formula & space group & system & functional & remark & result \\
\hline
an SnS-type monolayer of GeSe & - & at -4% biaxial strain, in a form that is relaxed from a start with the two planes slid opposite ways, and the metals close together between the chalcogens, on the polar form's lattice & r2SCAN+rVV10 & not checked against measurements; the gap closes away from the polar form, so it's sensitive to the k-mesh & energy relative to the polar phase -124.65 meV per 4-atom cell \\
amorphous In-Ga-Zn-O (In:Ga:Zn = 4:2:3) & - & O atom (of a hydroxyl; neighbours Ga at 1.89 Å (which has 5 O), Zn at 1.93 Å (4 O); H at 0.995 Å; 0.99 Å from the defect) at interstitial H (charge +1; as a hydroxyl; nearest metals Ga at 2.3 Å, Zn at 2.4 Å, Ga at 2.8 Å, In at 3.1 Å and Zn at 3.2 Å) & r2SCAN with a full core hole & such values missed their lab check; a learned potential made the glass & change in oxygen K-edge X-ray absorption onset energy from that of the same atom without the defect 1.30 eV; ΔE_centroid (O K-edge XAS, relative to the same atom without the defect) 0.70 eV \\
monoclinic HfO2 & - & nearest-neighbor Ca_Hf–H_i pair, N↑ − N↓ equivalent to 1 μB at q = -2 and 0 μB at q = -3, higher-lying local minimum at q = -2 & HISS & one charge is never the lowest (negative U); the pair isn't bound at some charges; such barriers missed their lab check, and real ones can be far lower & Eb,n (classical, CC diagram, q = -2 before capture) 0.07 eV; Marcus-theory energy barrier to electron capture, initial charge -2 0.08 eV \\
ligand-exchange pathway from CoCl2 + Zn(C2H5)2 to Co(C2H5)Cl + Zn(C2H5)Cl in the gas phase & - & - & collision-limit rate theory on PBE0-D3(BJ)//ωB97X-D3(BJ) & not checked against measurements; no saddle was found, and the real rate may be far lower; the pair may be trapped as a complex & log10 of an upper bound on the high-pressure-limit rate coefficient in cm³ molecule⁻¹ s⁻¹ at 100 °C -9.6; log10 of an upper bound on the high-pressure-limit rate coefficient in cm³ molecule⁻¹ s⁻¹ at 200 °C -9.5; log10 of an upper bound on the high-pressure-limit rate coefficient in cm³ molecule⁻¹ s⁻¹ at 300 °C -9.5; log10 of an upper bound on the high-pressure-limit rate coefficient in cm³ molecule⁻¹ s⁻¹ at 400 °C -9.5 \\
c-In2O3 & - & point defect C_O, N↑ − N↓ equivalent to 0 μB at q = +6 and 1 μB at q = +5 & HISS & it has rearranged away from the named sites; one charge is never the lowest (negative U); an unsure charge correction; the host also self-traps holes; such barriers missed their lab check, and real ones can be far lower & classical barrier to hole trapping by the defect in charge state +5, from configuration-coordinate curves 0.37 eV \\
CO* on Mo(110) at an acac precoverage of 2.3 nm⁻² & - & 1.75 nm² cell, acac: acetylacetonate & rev-vdW-DF2 & the layer has a lower arrangement that the search missed & Bader net charge Q_ads -0.68 e; ΔWF on adsorption 0.06 eV; wavenumber of the stiffest harmonic adsorbate mode 1723 cm^-1 \\
W/Pt(2 ML)/Ir(111) (single adatom, pseudomorphic film) & - & - & transition-state theory on RPBE with r2SCAN+rVV10's prefactor & not checked against measurements; the added element's arrangement is assumed; only a scale, as the barrier is under 3 kT & hop frequency per pathway in the easiest direction at 400 °C 2.2e+11 s⁻¹ \\
bare NiSi(010), in the setting Pnma, whose b is the shortest axis & - & surface Ni atom (bonded to H and 3 Si, and to Si of the adsorbate; 0.2 Å above the adsorbate-free surface's top heavy atom) beside intact adsorbed SiH2, coverage 0.89 per nm² & r2SCAN ΔSCF on r2SCAN+rVV10 geometries & its lab check passed, but had no case like this; the thin slab distorts; the surface is metastable, as it has a lower form; at best metastable, as a reacted form is lower; a bond of the surface opens & Ni 2p3/2 relative binding energy (substrate line set to zero) -0.90 eV; initial-state part of BE(Ni 2p3/2) − BE(substrate Ni 2p3/2) -0.92 eV; relaxation contribution to the Ni 2p3/2 chemical shift with respect to the substrate peak 0.02 eV \\
Si & - & nearest-neighbor S_Si–Sb_Si pair, charge 0, spin 1/2, about C3v symmetry, nucleus: Si with 1 S at 2.31 Å and 3 Si at 2.33 to 2.35 Å, with the most spin, mean of 3 alike & DFT-HSE06 & the cell is far too small for this state; the isotropic part lacks core polarization & isotropic hyperfine constant a(²⁹Si) -27.3 MHz; axial component b of the ²⁹Si hyperfine tensor (A∥ = a + 2b) -9.07 MHz \\
wurtzite AlN & P63mc & Zn on Al's site next to interstitial H, charge -1, spin 1/2, about Cs symmetry, nucleus: Al with 4 N at 1.84 to 1.91 Å, 3.9 Å from the atom with the most spin, mean of 2 alike & PBEsol on HSE06 geometries & this charge is never the stable one; the isotropic part lacks core polarization & a_iso(²⁷Al) 42.2 MHz; b(²⁷Al) = (A∥ − A_iso)/2 3.57 MHz \\
hexagonal La2O3 & - & nearest-neighbor Zr_La–H_i pair, charge 0, on the O site with 4 La at 2.37 to 2.45 Å, atom: Zr with 6 O at 2.10 to 2.20 Å, part of the defect & HSE06 ΔSCF on r2SCAN geometries & such values missed their lab check, which had only other elements & Zr 3d binding energy minus that of zirconium substituting for lanthanum in charge state +1 -0.17 eV \\
product complex of the gas-phase abstraction V(N(CH3)2)4 + OH → V(CH3NCH2)(N(CH3)2)3 + H2O & - & in the S = 1 spin state & PW6B95-D3(BJ)//ωB97X-D3(BJ) & not checked against measurements & H(298 K) − ΣH(free reactants, 298 K) -180.4 kJ mol⁻¹ \\
vacancy-compensated Sn-doped Zn0.67Mg0.33O in the layered hexagonal phase, kept flat, with 4.17% Sn and 4.17% vacancies per cation site & - & fully relaxed, single Zn28Mg16Sn2O48 SQS & r2SCAN+rVV10 & the same calculation in HSE06 missed its lab check & calculated band gap (counting any defect levels) 1.81 eV \\
indium phosphide (InP) & - & point defect Ru_In, N↑ − N↓ equivalent to 1 μB at q = 0 and 2 μB at q = -1 & DFT-HSE06 & such values missed their lab check & emission bandwidth at 0 K for hole capture by a center of charge -1 0.14 eV \\
reaction CoCp(CO)2* → Co(cyclo[CCHCHCHCH])(CO)2* + H* on Si-terminated CoSi2(111) precovered with 5.4 CH3 per nm² & - & slab cell with a surface area of 1.49 nm² & harmonic transition-state theory on r2SCAN+rVV10//rev-vdW-DF2 & the same calculation in rev-vdW-DF2 missed its lab check on clean surfaces' barriers; the surface itself rearranges; may be too fast, as any rise to the separated fragments isn't counted & log10 k_fwd (s⁻¹) at 200 °C 5.2; log10 k_fwd (s⁻¹) at 300 °C 7.0; log10 k_fwd (s⁻¹) at 400 °C 8.2; log10 of the reactive uptake coefficient at 300 °C, excluding site blocking by the layer -2.0 \\
reaction Ru(PhEt)(chd)* → Ru(PhEt)* + chd* on Ru(10-15) precovered with 11.8 H per nm² & - & 1.69 nm² cell, PhEt: ethylbenzene, chd: 1,3-cyclohexadiene & harmonic transition-state theory on rev-vdW-DF2 & this method missed its lab check on clean surfaces' barriers; an adsorbate's ring lies on the surface, and has nearly left its metal; the barrier may be far too high, as the top wasn't joined to the reactant; no saddle, as the path falls straight to the products; may be too fast, as any rise to the separated fragments isn't counted & log10 k_fwd (s⁻¹) at 200 °C 4.7; log10 k_fwd (s⁻¹) at 300 °C 6.3; log10 k_fwd (s⁻¹) at 400 °C 7.4 \\